Computed values

compound; symmetry; case; functional; result
Lu4CS2; #65; -; r2SCAN+SOC; atomic volume 20.4 Å^3/atom
Ru4YLa; #216; -; DFT (PBEsol); "density of states within about 0.2 eV of the Fermi energy 1.302 states/eV per atom; unscreened plasma energy averaged over polarisation directions 3.664 eV; directionally averaged resistivity–mean free path product 12.24 10⁻¹⁶ Ω m²"
BiTaNa2O6; #146; +0.8% equibiaxial strain in (10-10); HSE06 hybrid DFT; calculated direct gap Eg,dir 2.929 eV
TiCdCu2STe3; #8; -; DFT (PBEsol); atomic volume 25.6 Å^3/atom